[GAM] SnIn2MgO6 (#146), neutral Mg-site vacancy (V_Mg), relative to the pure elements, supercell of 40 atoms: ΔE_f = 7.94 eV